Simulation summary

Within r2SCAN, a Ga DB backed by three As atoms near the GaAs(110)/HfO2 interface (1.0 Å into the GaAs from interface 2, the lower (110) face of GaAs against HfO2, total charge 0, reaction: Ga• + HF → Ga-F + H) (remark: one path at one site in one model; the released atom ends up bonded, not free; not checked against measurements) is found to have an energy of the initial state relative to the neutral dangling bond alone and HF in the gas of 0.08 eV, an energy of the final state relative to the neutral dangling bond alone and HF in the gas of -0.87 eV and a reaction energy from separated reactants to separated products of 0.44 eV.

Within rev-vdW-DF2, the reaction Rh(C2H4)Cl2* → RhCl2* + C2H4* on Al/Rh-terminated RhAl(110) (remark: this method missed its lab check; DFT didn't follow the whole path) is found to have an activation barrier from the adsorbed reactant of 0.57 eV.

Within harmonic transition-state theory on optB88-vdW//rev-vdW-DF2, the reaction MoO2Cl2* → MoOCl2* + O* on Mo(110) precovered with 5.3 Cl per nm² (1.12 nm² cell) (remark: the same calculation in rev-vdW-DF2 missed its lab check on clean surfaces' barriers; the layer rearranges into a higher form than its reference, and a lower one may exist; may be too fast, as any rise to the separated fragments isn't counted) is found to have a log10 of the reaction probability per collision from the gas (300 °C, if the layer doesn't block it) of 0.0.

Within r2SCAN on r2SCAN+rVV10 geometries, a free-standing (001) film of 6 cation layers cut from polar orthorhombic (Pca21) ZrO2 (polar axis c, with 1 HCl taken up on each face per 27 Å² cell, faces named by its polarization as cut) (remark: not checked against measurements; the film left that phase as it relaxed, and what it became depends on the search; sensitive to the arrangement of H) is found to have a vacuum level at the polarization's positive face minus that at its negative face of -0.26 eV.